Calculated properties

full-Heusler MnCo2Ge, under biaxial strain of -3% in the (001) plane | r2SCAN | DOS near EF (about ±0.2 eV) 0.310 states/eV per atom | mean Fermi speed 5.400 10⁵ m/s | spin polarization near the Fermi level 82.38 % | maximum local spin moment 3.200 μ_B | strain energy 19.54 meV per atom | mean biaxial stress (tension positive) -9.001 GPa; vs experimental value: unstrained MnCo2Ge (Fm-3m): ordered moment = 3.61 μB (for Mn, spin moment, neutron scattering)
La3AlC in Pm-3m | optB88-vdW | DOS near EF (about ±0.2 eV) 0.773 states/eV per atom
RuNiZnGa in F-43m | HISS | DOS near EF (about ±0.2 eV) 0.258 states/eV per atom | mean Fermi speed 8.238 10⁵ m/s | Voigt–Reuss–Hill shear modulus 99.36 GPa | Young's modulus (Voigt–Reuss–Hill average) 256.4 GPa | C11 304.3 GPa | C12 153.1 GPa
Nb-W-Au compound NbWAu2 in Pmmm, with the lattice vectors of NbWIr2 | AM05 | DOS near EF (about ±0.2 eV) 0.941 states/eV per atom | mean Fermi speed 3.828 10⁵ m/s